DFT (PBEsol) predicts that rhombohedral magnesium germanium nitride (MgGeN2) (#160) (+1% uniaxial strain along [0001], other dimensions held) (remark: without LO-TO splitting) has a highest-frequency Γ mode without LO–TO splitting of 815 cm⁻¹.

DFT (PBEsol) predicts that trigonal Bi2SrBa2 (#164) has an average volume per atom of 43.1 Å3/atom.